Compound; Method; Remark; Hopping rate per path in the easiest direction at 25 °C [s⁻¹]; Hopping rate per path in the easiest direction at 100 °C [s⁻¹]; Hopping rate per path in the easiest direction at 250 °C [s⁻¹]; Hopping rate per path in the easiest direction at 400 °C [s⁻¹]
single Mo adatom on the Cu(111) surface whose outermost layer is one-quarter Bi; transition-state theory on r2SCAN+rVV10; "not checked against measurements; the adatom is metastable, as it's lower once it enters or rearranges the surface; functionals disagree on its spin; the added element's arrangement is assumed"; 85000; 2.6e+06; 1.3e+08; 1.1e+09
individual Co atom on the (100) surface of Mo; transition-state theory on PBEsol; "the same calculation in r2SCAN+rVV10 missed its lab check on barriers; functionals disagree on its spin"; 5e-06; 0.019; 240; 43000
individual Mg atom on the (0001) surface of Ru; transition-state theory on r2SCAN+rVV10; "this method missed its lab check on barriers; the program warned about an electronic state; only a scale, as the barrier is under 3 kT"; 1.9e+11; 3.2e+11; 5.6e+11; 7.7e+11
individual Zr atom on the (0001) surface of Co; transition-state theory on RPBE; the same calculation in r2SCAN+rVV10 missed its lab check on barriers; 1.2e+09; 5.5e+09; 3e+10; 7.6e+10